When tetragonal Ba2PtZnN (P4/mmm) is calculated with PBEsol+SOC, the mean density of states in a window of roughly ±0.2 eV centred on EF is 0.701 states/eV per atom.

We ran rev-vdW-DF2 on tetragonal Hf4ZrCu (P4/mmm) and found that its mean density of states in a window of roughly ±0.2 eV centred on EF is 1.066 states/eV per atom.

When tetragonal MoCu2 (P4/mmm) is calculated with rev-vdW-DF2, the mean density of states in a window of roughly ±0.2 eV centred on EF is 0.871 states/eV per atom.

We ran MS2 on cubic IrAg3 (Pm-3m) (remark: doubtful) and found that its mean density of states in a window of roughly ±0.2 eV centred on EF is 0.762 states/eV per atom and its mean Fermi velocity ⟨vF⟩ is 4.344 10⁵ m/s.

When cubic Gd3ScO (Pm-3m) (under an applied pressure of 1.5 GPa) is calculated with PBEsol (remark: not the ground state), the mean density of states in a window of roughly ±0.2 eV centred on EF is 0.975 states/eV per atom, the spin polarization around the Fermi energy is -27.71 % and the maximum spin magnetic moment on a single atom is 6.941 μ_B.

When hexagonal HfB2 (under uniaxial strain of +2% in the [1-100] direction, other dimensions fixed) is calculated with SOGGA, the mean density of states in a window of roughly ±0.2 eV centred on EF is 0.097 states/eV per atom, the ΔE vs. the undeformed cell is 7.277 meV/atom and the uniaxial stress σ (positive in tension) is 11.92 GPa.

We ran r²SCAN+SOC on orthorhombic Sr2IrRhN2 (Pmmm) and found that its mean density of states in a window of roughly ±0.2 eV centred on EF is 0.327 states/eV per atom.

When orthorhombic TiV2TaSi4 (Pmm2) is calculated with HSE06, the mean density of states in a window of roughly ±0.2 eV centred on EF is 0.399 states/eV per atom.

When cubic PdCu4Sb (F-43m) ([001], [110] shear strain component = +2.25%) is calculated with r²SCAN, the mean density of states in a window of roughly ±0.2 eV centred on EF is 0.385 states/eV per atom, the ΔE vs. the undeformed cell is 0.950 meV/atom and the σ_shear is 1.008 GPa.

We ran r²SCAN on VAu3Cu2 (P4/mmm) (on the lattice of VPd3Cu2) and found that its mean density of states in a window of roughly ±0.2 eV centred on EF is 0.565 states/eV per atom, its direction-averaged Drude plasma frequency is 5.959 eV, its intraband plasma frequency ωp (E ∥ ab) is 6.483 eV, its Drude plasma frequency for light polarized along c is 4.740 eV, its orientation-averaged ρλ product is 8.551 10⁻¹⁶ Ω m² and its in-plane ρ0 × λ (⊥ c) is 7.198 10⁻¹⁶ Ω m².

We ran optB86b-vdW on orthorhombic In2S (Cmcm) (biaxially strained by -1.5% in the (001) plane) and found that its mean density of states in a window of roughly ±0.2 eV centred on EF is 0.227 states/eV per atom.

When orthorhombic SrRhNi (Imma) is calculated with r²SCAN+rVV10, the mean density of states in a window of roughly ±0.2 eV centred on EF is 0.738 states/eV per atom.

When PtAu3 (C2/m) (+2.4% biaxial strain in the (001) plane) is calculated with r²SCAN+SOC (remark: doubtful: the average over energy may be far from the value at the Fermi level itself, and can even change the other way), the mean density of states in a window of roughly ±0.2 eV centred on EF is 0.372 states/eV per atom.

We ran rev-vdW-DF2 on tetragonal LuIrSi3 (I4mm) and found that its mean density of states in a window of roughly ±0.2 eV centred on EF is 0.263 states/eV per atom.

When tetragonal Ta5NbC4 (P4/m) is calculated with PBEsol, the mean density of states in a window of roughly ±0.2 eV centred on EF is 0.414 states/eV per atom.

When tetragonal ZrCdGa2 (P4/mmm) (under an applied pressure of 1.5 GPa) is calculated with HSE06, the mean density of states in a window of roughly ±0.2 eV centred on EF is 0.263 states/eV per atom and the mean Fermi velocity ⟨vF⟩ is 8.725 10⁵ m/s.

We ran r²SCAN-L on tetragonal Ti2Sn (I4/mmm) ([001], [100] shear strain component = +1.2%) and found that its mean density of states in a window of roughly ±0.2 eV centred on EF is 1.124 states/eV per atom, its mean Fermi velocity ⟨vF⟩ is 1.807 10⁵ m/s, its ΔE vs. the undeformed cell is 0.765 meV/atom and its σ_shear is 1.134 GPa.

We ran HSEsol+SOC on trigonal BaLaPd2P2 (P-3m1) (under an applied pressure of 1.5 GPa) and found that its mean density of states in a window of roughly ±0.2 eV centred on EF is 0.206 states/eV per atom.

We ran WC on orthorhombic La2AgCu3 (Pmm2) and found that its mean density of states in a window of roughly ±0.2 eV centred on EF is 0.644 states/eV per atom.

We ran r²SCAN on TiAgZn2 (Fm-3m) and found that its mean density of states in a window of roughly ±0.2 eV centred on EF is 0.587 states/eV per atom and its mean Fermi velocity ⟨vF⟩ is 3.566 10⁵ m/s.

When cubic CaCu4In (F-43m) (+1.5% axial strain in the [001] direction) is calculated with HSE06, the mean density of states in a window of roughly ±0.2 eV centred on EF is 0.392 states/eV per atom, the ΔE vs. the undeformed cell is 0.965 meV/atom and the uniaxial stress σ (positive in tension) is 1.267 GPa.

We ran PBEsol on tetragonal YbNi2Si2 (I4/mmm) (remark: doubtful: two programs disagree under PBEsol) and found that its mean density of states in a window of roughly ±0.2 eV centred on EF is 1.384 states/eV per atom.

When NbN (Pm-3m) is calculated with HSE06, the mean density of states in a window of roughly ±0.2 eV centred on EF is 0.692 states/eV per atom.

We ran LDA (VWN) on tetragonal VSb2 (I4/mcm) and found that its mean density of states in a window of roughly ±0.2 eV centred on EF is 0.904 states/eV per atom.